Formula; Space group; Method; Result
monoclinic Cl8 Fe2 Rh1; Cm; r2SCAN+U+rVV10; "mean Bader basin volume (Fe) 12.0 Å³; mean Bader basin volume (Rh) 13.2 Å³; mean Bader basin volume (Cl) 29.2 Å³"
KAuTe; Pmma; r2SCAN+rVV10; "mean Bader charge (K) 0.81 e; mean Bader charge (Au) -0.34 e; mean Bader charge (Te) -0.47 e"
cubic Cu3 Mn1 Na1 S4; P-43m; r2SCAN; "field gradient Vzz (Na) 0.00 ×10²¹ V/m²; field gradient Vzz (Cu) -1.27 ×10²¹ V/m²; field gradient's asymmetry (Cu) 0.00; quadrupole coupling size (Cu) 6.75 MHz; highest NQR line (Cu) 3.37 MHz; field gradient Vzz (Mn) 0.00 ×10²¹ V/m²"
Mn5Ru3; Pmmm; r2SCAN; "colour CIELAB (L*) 77; colour CIELAB (a*) 2; colour CIELAB (b*) -2; colour CIELAB (C*) 3"